Calculated properties

* WSTe, atomically thin sheet: optB86b-vdW (remark: doubtful) E_vac − E_CBM 3.25 eV
* Ru2ZnGe (P4/mmm): DFT (PBEsol) density of states N(E) averaged over approximately EF ± 0.4 eV 0.899 states/eV per atom
* Ni3Cu3Ir2 (P2/m), 3 + 3 superlattice: DFT (PBE) density of states N(E) averaged over approximately EF ± 0.4 eV 1.150 states/eV per atom, spin polarization near EF -26.28 %, largest local magnetic moment (spin contribution) 0.653 Bohr magnetons
* GeSe, sheet, two layers, parallel, Ge over Ge: HSE06@PBE calculated energy gap 1.75 eV
* B2 MgLi: DFT (PBEsol) Poisson's ratio (Voigt–Reuss–Hill average) 0.230, polycrystalline longitudinal sound velocity 6.168 km/s, transverse acoustic velocity vT in polycrystalline form 3.652 km/s, Debye temperature from elastic constants 443.8 K
* NaLiNb2O6 (R3): DFT-LDA (remark: doubtful: the result may have an error that comes from the set-up or the analysis) CBM effective mass 1.31 mₑ
* HgCdSe2 (P3m1): HSE06 hybrid DFT calculated energy gap 0.29 eV
* SnS2 (tin disulfide), atomically thin sheet, two layers, turned 180°, S over Sn: HSE06 hybrid DFT calculated lowest direct bandgap 2.526 eV